DFT results

r2SCAN shifted to the HSE06 gap predicts that cubic BaGeMg (space group P2_13, No. 198) has a long-wavelength limit of the optical refractive index n∞ of 3.78, an electronic part of the relative permittivity (εel) of 14.3, an index of refraction n for 589 nm light of 4.19, an optical absorption edge at 1 μm⁻¹ (direct transitions only) of 1.35 eV, a computed excess of the optical onset over the energy gap of 0.53 eV and an optical absorption edge at 10 μm⁻¹ (direct transitions only) of 1.41 eV.
r²SCAN gives Ti6PtBi2 (space group P-62m) a computed bandgap of 0.00 eV.